r²SCAN predicts that LiIrPd3Zn3 (space group Cmme) has a net spin moment of 0.00 Bohr magnetons per atom.
r²SCAN predicts that Sc6Se5S (space group C2/m) has a net spin moment of 0.00 Bohr magnetons per atom.
HSE gives HfULu2O8 (space group I-4) a net spin moment of 0.00 Bohr magnetons per atom.
r²SCAN+rVV10 gives TiZnN2 (space group Pmc2_1) a net spin moment of 0.00 Bohr magnetons per atom.
r²SCAN gives Ca3Zn3Al9Te20 (space group R3) a net spin moment of 0.00 Bohr magnetons per atom.
r²SCAN gives Ga2Co5C (space group Cmmm) (remark: the magnetic order is undecided) a net spin moment of 0.24 Bohr magnetons per atom.
r²SCAN gives InAu6CuNi (space group P1) a net spin moment of 0.00 Bohr magnetons per atom.
r²SCAN gives HfC (space group P6_3/mmc) a net spin moment of 0.00 Bohr magnetons per atom.
r²SCAN gives Ni7Ge3 (space group C2/m) a net spin moment of 0.00 Bohr magnetons per atom.
r²SCAN gives Ca2HgO4 (space group C2/m) a net spin moment of 0.00 Bohr magnetons per atom.
HSE gives ordered Sr2Sn0.5Si0.5 (space group R-3m) a net spin moment of 0.00 Bohr magnetons per atom.
r²SCAN+rVV10 predicts that MoHg7As6P7 (space group R3) has a net spin moment of 0.00 Bohr magnetons per atom.
HSE predicts that CaLaAlSiN4 (space group P21) has a net spin moment of 0.00 Bohr magnetons per atom.
r²SCAN predicts that Nb5Ge2Sb (space group I4/mcm) has a net spin moment of 0.00 Bohr magnetons per atom.
r²SCAN predicts that CsNO3-I (space group Pa-3) has a net spin moment of 0.00 Bohr magnetons per atom.
r²SCAN gives RuCoP2 (space group Pmn2_1) a net spin moment of 0.00 Bohr magnetons per atom.
r²SCAN predicts that Hf2Ta6N9 (space group Amm2) has a net spin moment of 0.00 Bohr magnetons per atom.
r²SCAN gives Mg2VB5 (space group Cmcm) a net spin moment of 0.00 Bohr magnetons per atom.
r²SCAN predicts that HfAs2 (space group Pnma) has a net spin moment of 0.00 Bohr magnetons per atom.
r²SCAN+D4 predicts that Hf2AgTe2 (space group I4/mmm) (remark: the magnetic order is undecided) has a net spin moment of 0.00 Bohr magnetons per atom.
r²SCAN predicts that GaNi5As (space group P4/mmm) has a net spin moment of 0.00 Bohr magnetons per atom.
r²SCAN gives BaV4C4 (space group Cmcm) a net spin moment of 0.00 Bohr magnetons per atom.
r²SCAN predicts that Ba2Sr3NiCu4 (space group Cmcm) has a net spin moment of 0.00 Bohr magnetons per atom.
r²SCAN+rVV10 predicts that GaKSb2 (space group P4_2/mnm) has a net spin moment of 0.00 Bohr magnetons per atom.
r²SCAN predicts that Ga3AlO6 (space group Pna21) has a net spin moment of 0.00 Bohr magnetons per atom.
r²SCAN predicts that Re23Ti3Si3 (space group Cm) has a net spin moment of 0.00 Bohr magnetons per atom.
r²SCAN+U predicts that WLa2O6 (space group P321) has a net spin moment of 0.00 Bohr magnetons per atom.
HSE predicts that TiLiSiO4 (space group Pnma) (remark: the magnetic order is undecided) has a net spin moment of 0.00 Bohr magnetons per atom.
r²SCAN+D4 predicts that HoTe3 (space group P2_1) (remark: 4f moments left out) has a net spin moment of 0.00 Bohr magnetons per atom.
r²SCAN gives MoVLiO6 (space group P2/m) a net spin moment of 0.00 Bohr magnetons per atom.
HSEsol predicts that TaAlBa2O6 (space group Fm-3m) has a net spin moment of 0.00 Bohr magnetons per atom.
r²SCAN predicts that ScSeS (space group C2/m) has a net spin moment of 0.00 Bohr magnetons per atom.